Task: estimate the LAK on r²SCAN geometries result for an O atom (bonded to 2 In and 1 Ga at 1.85 to 2.25 Å) in amorphous indium gallium zinc oxide with an atomic ratio of In:Ga:Zn = 3:2:1 (defect-free, melt-quenched sample 1) (remark: such values missed their lab check; a learned potential made the glass).
Answer: ¹⁷O C_Q 4.79 MHz

Task: estimate the B2GP-PLYP-D3(BJ)//ωB97X-D3(BJ) result for the In⁺ + SH⁻ ion-pair channel in electron collisions with gas-phase In(SH) (remark: not checked against measurements).
Answer: thermochemical threshold at 0 K 6.79 eV